Simulation summary

Crystal & Symmetry & Method & K0 [GPa] \\
\hline
Sn4Y & I4/m & DFT (r2SCAN) & 60 \\